Calculations on Pb3Se5Sn3Te (No. 12) with PBEsol yield a formation energy of -0.45 eV/atom.
With r2SCAN, we obtain for ordered Pd2Al1.5Ga1.5 (No. 7) a volume of 16.0 Å³/atom.
Calculations on C7H7ClN2O (P-1) with rVV10 yield a lowest optical phonon at the zone centre (negative if imaginary) of 48.10 cm⁻¹.
With MS-PBEl, we obtain for Al7InAs8 (P-3m1) a volume of 18.9 Å³/atom.
With PBEsol, we obtain for Ca2CdO6Se (No. 225) a formation energy of -1.67 eV/atom.
Calculations on CdHgMgTe4Zn (No. 25) (uniaxial strain ∥ [010]: +1%) with mBJ yield a calculated band gap of 1.51 eV.
With HSE06, we obtain for BiMgN4SbZn (No. 7) (-1% (001) biaxial strain) a calculated band gap of 1.59 eV.
Calculations on Co2NiPt3 (P3m1) with MACE-MPA-0 (machine-learned potential) yield a bulk modulus of 224 GPa.
With PET-OMat-S (machine-learned potential), we obtain for CHf2N3Zr2 (No. 156) (pressure: 1.5 GPa) a volume of 12.1 Å³/atom.
With PBEsol, we obtain for Nb3Pt2 (No. 194) a density of 11.73 g/cm³, a mean distance to the nearest neighbour of 2.640 Å, a lattice constant a of 3.965 Å, a lattice constant c of 13.90 Å and a mean distance from the Nb site to its first shell of neighbours of 2.723 Å.
Calculations on CaYCo2Ga (Imm2) with vdW-DF-cx yield a volume of 17.9 Å³/atom.
Calculations on Mn2GeBr6 (P-31c) with r²SCAN+rVV10 yield a volume of 27.4 Å³/atom.
With SCAN, we obtain for Au3In3Pd2 (No. 189) (remark: doubtful: it includes the strain energy of another functional's geometry) a formation energy of -0.38 eV/atom.
Calculations on AgCuGa3Ni3 (No. 25) (pressure: 12 GPa) with HSE06 yield a density of states within about 0.2 eV of the Fermi level of 0.250 states/eV per atom.
Calculations on Ir2AgPt3Ni2Al8 (Amm2) with r2SCAN yield a formation energy of -0.78 eV/atom.
Experiment gives BiO2 (monoclinic, C2/c) an optical gap of 2.0 eV (powder, UV-Vis diffuse reflectance). Calculations on BiO2 (P42/mnm) (started as Imma) with r2SCAN yield a calculated band gap of 0.00 eV.
With BEEF-vdW, we obtain for V6WFe (Amm2) a density of states within about 0.2 eV of the Fermi level of 1.089 states/eV per atom.
Calculations on Ag3Co2Ir3 (No. 38) with PBEsol yield a volume of 14.1 Å³/atom.
With HSE06, we obtain for K2SrMnV2O8 (P-3m1) a density of 3.697 g/cm³, a mean distance to the nearest neighbour of 1.917 Å, a lattice constant a of 5.684 Å, a lattice constant c of 7.232 Å and a mean distance from the Sr site to its 6 nearest neighbours of 2.749 Å.
Calculations on sulphur dioxide (No. 4) (pressure: 0.5 GPa) with CAM-B3LYP yield a calculated band gap of 7.58 eV.
Calculations on Pb2SSe3Zn2 (No. 160) with PBEsol yield a formation energy of -0.46 eV/atom.
With PET-OMat-S (machine-learned potential), we obtain for ordered Hf0.2Zr0.8Zn (No. 123) (uniaxial strain ∥ [100]: -1.6%) an energy relative to the unstrained cell of 0.748 meV/atom and a uniaxial stress, positive in tension of -0.823 GPa.
Calculations on L12 Co3Ti (No. 221) (uniaxial strain ∥ [111]: +0.8%) with PBEsol (remark: doubtful) yield a density of states within about 0.2 eV of the Fermi level of 1.138 states/eV per atom and a spin polarisation near the Fermi level of -70.53 %.
With r2SCAN, we obtain for Ag5Mn (No. 65) a bulk modulus of 101 GPa.
Calculations on Al4BP5 (I-4m2) with PBEsol yield a volume of 18.5 Å³/atom.
With r2SCAN, we obtain for strontium metaniobate (No. 51) an onset of strong absorption (10 per μm) of 3.548 eV, a reflectance at 589 nm of 17.33 %, a refractive index at 589 nm of 2.426, an extinction coefficient at 589 nm of 0.000, a refractive index at 193 nm of 1.583 and an extinction coefficient at 193 nm of 1.048.
With r2SCAN, we obtain for Br6In2RbY (No. 146) (at the lattice parameters of RbYIn2Cl6) (remark: doubtful: it relaxed to a cell whose proportions differ from the given one's by over 8%) a hole mass (harmonic mean over directions) of 1.620 m_e.
Calculations on zirconium monosulfide (No. 129) with MS0 yield a formation energy of -1.54 eV/atom.
Calculations on In3S6Sc (No. 146) with PET-MAD-S 1.6 (machine-learned potential) yield a volume of 22.1 Å³/atom.
Calculations on Heusler Co2FeGe (-1% (001) biaxial strain) with r2SCAN yield a density of states within about 0.2 eV of the Fermi level of 0.159 states/eV per atom, a mean Fermi velocity of 9.573 10⁵ m/s, a spin polarisation near the Fermi level of 88.40 %, a largest spin moment on one atom of 3.099 μB, an energy relative to the unstrained cell of 1.903 meV/atom and a mean in-plane stress, positive in tension of -2.720 GPa.
With r2SCAN, we obtain for InSe6TlZn3 (No. 146) a formation energy of -0.66 eV/atom.
Calculations on Fe3Ni12Pt (No. 123) with EAM (force field) yield a volume of 11.1 Å³/atom.